α-Al$_{2}$O$_{3}$ (space group R$\bar{3}$c, No. 167), Zn incorporated on the Al sublattice next to Ga incorporated on the Al sublattice, charge +1, spin 1, about C1 symmetry, nucleus: O with 3 Al at 1.88 to 1.98 Å and 1 Zn at 2.04 Å, 2.63 Å from the atom with the most spin by DFT-HSE06 (remark: HSE06, which gave the structure, may spread the hole too far) -> p-orbital spin population in the atom's PAW sphere 0.193 electrons